MgTi₃N₄ (space group Pm3̄m, cubic) | r2SCAN+rVV10 | shear modulus 211 GPa | Young's modulus 504 GPa